crystal  system  functional  remark  ⁷¹Ga NMR quadrupolar coupling parameter C_Q [MHz]
amorphous InGaZnO4 (cooled at 270 K/ps)  Ga atom (bonded to 4 O at 1.82 to 1.91 Å), defect-free, quenched sample 6  HSE06 on r2SCAN geometries  such values missed their lab check; a learned potential made the glass  -25.9